According to r2SCAN+U, the barium iron platinum oxide Ba₄Fe₂PtO₁₀ [Cmce, #64] has a Pugh's ratio B/G of 2.35, a speed of sound (longitudinal) of 4.86 km s⁻¹, a v_t of 2.53 km s⁻¹, a v_m of 2.83 km s⁻¹, a θ_D of 345 K and a minimum lattice thermal conductivity κ_min of 0.92 W/(m K).

According to r2SCAN meta-GGA, Ti3VGa2 [Cmmm] (remark: metallic, and in good metals electrons carry most of the heat) has a Pugh's ratio B/G of 1.86, a speed of sound (longitudinal) of 5.85 km s⁻¹, a v_t of 3.27 km s⁻¹, a v_m of 3.64 km s⁻¹, a θ_D of 434 K and a minimum lattice thermal conductivity κ_min of 1.1 W/(m K).